Calculations on the etch step *Zn + *OH + HCl(g) → *Zn-Cl + H2O(g) (HCl turning OH into H2O, with its Cl going to Zn; once the site has reacted with 1 HCl) on clean a-InGaZnO4 (1.16 nm² surface cell) with RPBE//r2SCAN+rVV10 (remark: not checked against measurements; one patch of a glass that a learned potential made) yield an E_rxn, isolated reactants to isolated products of 0.34 eV.
With ωB97M-V//r2SCAN+rVV10, we obtain for the reaction MoO2Br* + H2 → MoHO2* + HBr on amorphous SiO2 with 4.1 OH per square nanometre, following O-H* + MoO2Br2 → O-MoO2Br* + HBr (1.45 nm² supercell) (remark: not checked against measurements; one patch of a glass that a learned potential made; the reference surface relaxed to a lower form; the slab has a lower form) a reaction energy to the adsorbed products, relative to the separated reactants of 1.11 eV, a ΔE, separated reactants → separated products of 1.21 eV and a ΔE_des (gaseous product) of 0.10 eV.
Calculations on the reaction Si-CH3 + NH3 → Si-NH2 + CH4 of one molecule with one Si-CH3 bond in organosilicate glass (SiCOH) with one methyl group to three Si (modelled as Si30C10O55H30) (lowest found in a search over such bonds) with r2SCAN on r2SCAN+rVV10 geometries (remark: the same calculation in r2SCAN+rVV10 missed its lab check on reaction energies; the glass is a bond-switching model) yield a net reaction energy (zero at infinitely separated molecule and glass, byproduct evolved as free gas, exothermic negative) of -0.89 eV.
With RPBE//rev-vdW-DF2, we obtain for AlCl3* dissociation to AlCl2* + Cl* on the CoAl(110) surface exposing both Al and Co (remark: this method puts whole depositions too far uphill) a reaction energy E_rxn, non-interacting separate adsorbates of -0.29 eV.
Calculations on the reaction MoOI3* → MoOI2* + I* on Mo(321) with optB88-vdW//rev-vdW-DF2 (remark: this method puts whole depositions too far uphill; a pose with a barely broken bond is lower; a bond is so stretched that an adsorbate may be little more than its pieces) yield a reaction energy E_rxn, non-interacting separate adsorbates of -0.85 eV.
With r2SCAN+rVV10//rev-vdW-DF2, we obtain for the elementary step Ru(PF3)4* → Ru(PF3)3* + PF3* on the Ru/Si-terminated (110) surface of RuSi in the CsCl structure type (remark: this method puts whole depositions too far uphill) a reaction energy E_rxn, non-interacting separate adsorbates of -1.66 eV.
With optB88-vdW//rev-vdW-DF2, we obtain for the surface reaction OH(ads) → H(ads) + O(ads) on hexagonal MoSi2(10-11) with Si termination (remark: not checked against measurements) a reaction energy E_rxn, non-interacting separate adsorbates of -0.32 eV.
With rev-vdW-DF2, we obtain for CH3CHOH(ads) → CH3CHO(ads) + H(ads) on the Cu(111) surface (remark: not checked against measurements) a reaction energy E_rxn, non-interacting separate adsorbates of -0.31 eV.
Calculations on the reaction Hf-O + H2O → Hf-OH + H-O of one molecule with one Hf-O bond in amorphous HfO2 (lowest found in a search over such bonds) with r2SCAN on r2SCAN+rVV10 geometries (remark: the same calculation in r2SCAN+rVV10 missed its lab check on reaction energies; a learned potential made the glass; the search is unsure in glasses with a metal; the attacked bond doesn't fully break) yield a ΔE_rxn (vs. free molecule + empty glass, negative = favourable) of -1.12 eV.
Calculations on the reaction Ru(Me-amd)2* → Ru(CH3NC(CH3)NCH2)(Me-amd)* + H* on Al-terminated RuAl(100) (Me-amd: N,N'-dimethylacetamidinate) with optB88-vdW//rev-vdW-DF2 (remark: this method puts whole depositions too far uphill) yield a reaction energy E_rxn, non-interacting separate adsorbates of -0.17 eV.
With optB88-vdW//rev-vdW-DF2, we obtain for the elementary step acac* + HCOOH* -> Hacac* + HCOO* on the Ru(10-15) surface (Hacac: acetylacetone (enol), acac: acetylacetonate) (remark: not checked against measurements) a reaction energy E_rxn, non-interacting separate adsorbates of -0.69 eV.
With rev-vdW-DF2, we obtain for the formation of HN(CH3)2* and Al* from Al(N(CH3)2)* and H* on the Al/Ir-terminated (110) surface of IrAl (remark: this method puts whole depositions too far uphill) a reaction energy E_rxn, non-interacting separate adsorbates of 0.81 eV.
With HSE06-D3(BJ)//r2SCAN+rVV10, we obtain for the reaction N-H* + SnCl4 → N-SnCl3* + HCl on amorphous Si2N2O surface terminated with 1.7 NH2, 3.4 OH and 3.4 NH groups per nm² (1.18 nm² supercell) (remark: not checked against measurements; its edge-sharing tetrahedra may be unusually reactive; one patch of a glass that a learned potential made; the slab has a lower form) a ΔE, separated reactants → separated products of -0.03 eV.
With RPBE//r2SCAN+rVV10, we obtain for the etch step *NbOCl + *Cl → NbOCl2(g) (the Nb is an adatom, and takes Cl from the terrace) on (110) surface of niobium carrying 3.3 Cl per nm² on the terrace (1.23 nm² surface cell) (remark: not checked against measurements) an energy of reaction to the adsorbed products, desorption energy not included of 0.52 eV and an energy change to the adsorbed product in its lowest-energy binding mode found of 0.34 eV.
With r2SCAN+rVV10, we obtain for the reaction Mo(C6H6)2 → C12H11Mo* + H* (by C-H scission) at a full inhibitor layer of (dimethylamino)trimethylsilane (bound by SiMe3(NMe2) → SiC5H14N* + ½ H2; 2.0 per nm²) on pristine W(110) (1.48 nm² supercell) (remark: not checked against measurements; a structure isn't fully relaxed; no path to this product was searched; the inhibitors move aside, over an unknown barrier) a reaction energy to the adsorbed products, relative to the separated reactants of -1.91 eV.
Calculations on the reaction [C6H6N]* + Mo(cht)(CO)3 → [C6H6N]Mo(cht)(CO)2* + CO (Mo(cht)(CO)3 = tricarbonyl(cycloheptatriene)molybdenum) at a full inhibitor layer of aniline (bound by aniline + OH* → C6H6N* + H2O; 4.5 per nm²), less one molecule per cell, on amorphous Al2O3 with 7.2 OH/nm² (1.11 nm² supercell) with HSE06-D3(BJ)//r2SCAN+rVV10 (remark: not checked against measurements; one patch of a glass that a learned potential made; the slab has a lower form) yield a ΔE, separated reactants → separated products of 1.07 eV.